At the LAK with a full core hole on r²SCAN geometries level, an O atom (neighbours Zn at 1.92 Å (which has 5 O), Ga at 2.06 Å (6 O), Zn at 2.08 Å (4 O), In at 2.12 Å (6 O)) in a-InGaZnO (In:Ga:Zn = 1:1:2) (defect-free, quenched sample 2, 1 eV broadening, energy scale calibrated to ZnO's measured peak) (remark: not checked against measurements; a learned potential made the glass) shows an O K-edge absorption cross section at the 1st of 3 peaks of 1.12 Mb, a peak absorption cross section at the oxygen K edge (2nd peak out of 3) of 0.86 Mb and a peak absorption cross section σ_peak at the oxygen K edge (3rd peak out of 3) of 0.44 Mb.
At the r²SCAN with half a core hole level, an O atom (of a hydroxyl; neighbours In at 2.23 Å (which has 5 O), In at 2.26 Å (6 O), In at 2.31 Å (5 O); H at 0.995 Å; 1.0 Å from the defect) at interstitial H (charge +1; as a hydroxyl; nearest metals In at 2.6 Å, In at 2.6 Å, In at 2.7 Å, Ga at 2.8 Å and In at 3.0 Å) in a-InGaZnO (In:Ga:Zn = 4:2:3) (1 eV broadening, energy scale calibrated to ZnO's measured peak) (remark: not checked against measurements; a learned potential made the glass) shows an O K-edge absorption cross section at the 1st of 3 peaks of 0.91 Mb, a peak absorption cross section at the oxygen K edge (2nd peak out of 3) of 1.31 Mb and a peak absorption cross section σ_peak at the oxygen K edge (3rd peak out of 3) of 0.47 Mb.
According to r²SCAN with half a core hole, an O atom (neighbours Zn at 1.93 Å (which has 5 O), In at 2.12 Å (6 O), In at 2.15 Å (6 O), In at 2.27 Å (6 O)) in amorphous InZnO_x (In/Zn = 1/1) (defect-free, quenched sample 3, 1 eV broadening, energy scale calibrated to ZnO's measured peak) (remark: not checked against measurements; a learned potential made the glass) has an O K-edge absorption cross section at the 1st of 3 peaks of 1.01 Mb, a peak absorption cross section at the oxygen K edge (2nd peak out of 3) of 1.02 Mb and a peak absorption cross section σ_peak at the oxygen K edge (3rd peak out of 3) of 0.93 Mb.
At the LAK with a full core hole on r²SCAN geometries level, an O atom (neighbours In at 2.07 Å (which has 4 O), In at 2.13 Å (4 O), In at 2.26 Å (5 O), In at 2.29 Å (5 O); 3.95 Å from the defect) at an O vacancy (charge +2; the missing O was bonded to 4 In; nearest metals In at 2.2 Å, In at 2.3 Å, In at 2.3 Å, In at 2.7 Å and In at 3.6 Å) in amorphous In2O3 (1 eV broadening, energy scale calibrated to ZnO's measured peak) (remark: not checked against measurements; a learned potential made the glass; includes a lasting rearrangement of the glass) shows an O K-edge absorption cross section at the 1st of 2 peaks of 1.21 Mb and a peak absorption cross section at the oxygen K edge (2nd peak out of 2) of 0.81 Mb.
According to r²SCAN with a full core hole, an O atom (neighbours Zn at 2.11 Å (which has 4 O), In at 2.12 Å (5 O), Zn at 2.20 Å (5 O), In at 2.32 Å (5 O); 2.54 Å from the defect) at an O vacancy (charge +2; the missing O was bonded to 3 In; nearest metals In at 2.3 Å, In at 2.6 Å, In at 2.6 Å, Zn at 2.9 Å and In at 2.9 Å) in a-InGaZnO (In:Ga:Zn = 5:1:3) (1 eV broadening, energy scale calibrated to ZnO's measured peak) (remark: not checked against measurements; a learned potential made the glass) has an O K-edge absorption cross section at the 1st of 3 peaks of 0.87 Mb, a peak absorption cross section at the oxygen K edge (2nd peak out of 3) of 0.90 Mb and a peak absorption cross section σ_peak at the oxygen K edge (3rd peak out of 3) of 0.38 Mb.
According to r²SCAN with a full core hole, an O atom (neighbours Ga at 1.94 Å (which has 4 O), Ga at 1.94 Å (4 O), Zn at 2.11 Å (4 O), In at 2.24 Å (5 O); 3.72 Å from the defect) at an O vacancy (charge +2; the missing O was bonded to 2 In, 1 Ga and 1 Zn; nearest metals Ga at 2.1 Å, In at 2.3 Å, Zn at 2.5 Å, In at 2.7 Å and Ga at 3.6 Å) in a-InGaZnO (In:Ga:Zn = 1:3:2) (1 eV broadening, energy scale calibrated to ZnO's measured peak) (remark: not checked against measurements; a learned potential made the glass; includes a lasting rearrangement of the glass) has an O K-edge absorption cross section at the 1st of 2 peaks of 1.27 Mb and a peak absorption cross section at the oxygen K edge (2nd peak out of 2) of 0.43 Mb.
According to LAK with a full core hole on r²SCAN geometries, an O atom (neighbours Ga at 1.81 Å (which has 4 O), Ga at 1.99 Å (5 O), In at 2.10 Å (6 O)) in amorphous InGaO_x (In/Ga = 3/1) (defect-free, quenched sample 2, 1 eV broadening, energy scale calibrated to ZnO's measured peak) (remark: not checked against measurements; a learned potential made the glass) has an O K-edge absorption cross section at the 1st of 3 peaks of 0.90 Mb, a peak absorption cross section at the oxygen K edge (2nd peak out of 3) of 0.72 Mb and a peak absorption cross section σ_peak at the oxygen K edge (3rd peak out of 3) of 0.75 Mb.
According to LAK with a full core hole on r²SCAN geometries, an O atom (neighbours Ga at 1.86 Å (which has 4 O), Ga at 2.04 Å (5 O), Zn at 2.12 Å (4 O), In at 2.24 Å (6 O)) in amorphous In-Ga-Zn oxide (In:Ga:Zn = 2:1:2) (defect-free, quenched sample 2, 1 eV broadening, energy scale calibrated to ZnO's measured peak) (remark: not checked against measurements; a learned potential made the glass) has an O K-edge absorption cross section at the 1st of 2 peaks of 1.35 Mb and a peak absorption cross section at the oxygen K edge (2nd peak out of 2) of 0.49 Mb.